Simulation summary

compound & case & functional & remark & isotropic ²⁷Al hyperfine coupling a [MHz] & axial ²⁷Al hyperfine coupling b (A∥ = a + 2b) [MHz] \\
\hline
aluminum nitride & $\mathrm{Re_{Al}}$, charge +3, spin 1/2, about Cs symmetry, nucleus: Al with 4 N at 1.85 to 2.01 Å, 3.22 Å from the atom with the most spin, mean of 2 alike & r2SCAN on HSE06 geometries & the isotropic part lacks core polarization & 8.07 & 1.15 \\